Formula & Symmetry & System & Theory & Remark & Result \\
\hline
a single V adatom on Ni(111) & - & - & transition-state theory on RPBE & the same calculation in r2SCAN+rVV10 missed its lab check on barriers; functionals disagree on its spin; only a scale, as the barrier is under 3 kT & site-to-site jump frequency per path along the easiest direction at 100 °C 2.3e+11 s⁻¹; site-to-site jump frequency per path along the easiest direction at 250 °C 4.7e+11 s⁻¹; site-to-site jump frequency per path along the easiest direction at 400 °C 6.8e+11 s⁻¹ \\
zinc blende Si₀.₅Ge₀.₅ & - & Hg dopant on a Si site, an ordered alloy, charge 0, spin 1, about C3v symmetry, nucleus: Si with 4 Ge at 2.37 to 2.40 Å, 4.78 Å from the atom with the most spin, mean of 3 alike & HSE06 hybrid DFT & the ground state is unsure; the isotropic part lacks core polarization & ²⁹Si HFC Axx (principal value of smallest magnitude) -1.59 MHz; ²⁹Si hyperfine parameter A2 (principal values ordered by magnitude) -1.73 MHz; largest-magnitude principal value of the ²⁹Si hyperfine tensor -5.19 MHz \\
cubic BP & F4̄3m, cubic & under (111)[1̄1̄2] shear, all other stress components relaxed & RPBE & - & shear force per unit deformed area at 21% shear strain 32.1 GPa; shear force per unit deformed area at 24.5% shear strain 35.6 GPa; shear force per unit deformed area at 25.6% shear strain 36.1 GPa; shear force per unit deformed area at 28% shear strain 34.8 GPa \\
β-Ga₂O₃ & - & defect pair of a vacancy on the O sublattice and a C dopant on an O site, at O sites with 4 Ga neighbors (average 2.01 Å) and 3 Ga neighbors (average 1.87 Å), spin moment 1 μB in the +3 charge state and 0 μB in the +2 charge state & DD-r2SCAN + one-dimensional multiphonon theory with HSE06 coupling & one charge is never the lowest (negative U); the pair isn't bound at some charges; the host also self-traps holes; from an extrapolated curve; the repulsion is overstated; such values missed their lab check badly, and real capture can be far faster & hole capture cross-section σp at 300 K via direct multiphonon emission, defect charge q = +2 before capture 3.7e-24 cm² \\
hydroxylated (0001) surface of α-Al₂O₃ with a bridging OH density of 15.3 nm⁻² & - & surface O atom (bonded to 2 Al, and to Ta of the adsorbate; 0.1 Å above the adsorbate-free surface's top heavy atom; one of 2 alike) beside the adsorbed product of the step O-H* + O-TaCl4* → (O)2TaCl3* + HCl (earlier: TaCl5 binds at O-H and loses Cl as HCl), at a coverage of 0.73/nm² & r2SCAN+rVV10 & the product may have lower forms & smallest bonded O–Al distance 1.83 angstrom; longest O-Al bond distance 2.09 angstrom; oxygen–tantalum bond distance to the adsorbate 1.88 angstrom \\
alpha-quartz SiO2 & P3221 & Al on Si's site next to Hf on Si's site, charge 0, spin 1/2, about C1 symmetry, nucleus: Al with 4 O at 1.68 to 1.79 Å, part of the defect, 1.79 Å from the atom with the most spin & HSE06 hybrid DFT & HSE06, which gave the structure, may spread the hole too far & aluminum-27 nuclear quadrupole coupling eQV_zz/h 14.7 MHz; asymmetry parameter η 0.63; spin density integrated over the atom's Voronoi cell -0.012 electrons; net s-electron spin within the atom's projector augmented-wave sphere -0.003 electrons; l = 1 component of the spin population in the atom's PAW sphere -0.007 electrons; d-projected spin magnetization within the atom's PAW sphere -0.003 electrons \\
insertion RhCl₃(g) + GeH₂(g) → Rh(GeH₂Cl)Cl₂(g) & - & - & r2SCAN-D4//ωB97X-D3(BJ) & the same calculation in ωB97M-V missed its lab check on transition metals' reaction enthalpies; a ground state's spin is unsure & heat of reaction ΔH at 298 K -341.5 kJ/mol \\
GaN(101̄0) (clean surface) & - & reacted W(CO)6 (split into C6O5W (on Ga and N) and O (on Ga)), at a coverage of 1.01/nm² & r2SCAN on r2SCAN+rVV10 geometries & other products may be lower & vacuum-level shift upon adsorption (vs. the adsorbate-free surface) 0.30 eV \\